DFT results

formula, space group, system, functional, remark, relative energy per 14-atom cell (above its spin state with moments of up to 0.2 μB that sum to 0.18 μB) [eV]
tungsten carbide, P-6m2, "freestanding 1.77-nm-thick (10-10)-oriented thin film, 14 atomic layers, unlike faces with the top one C-terminated, in a competing spin state with moments of up to 0.2 μB that sum to 0.1 μB", r2SCAN meta-GGA, "magnetic here, unlike the bulk, perhaps spuriously; functionals differ widely on its moments", -0.001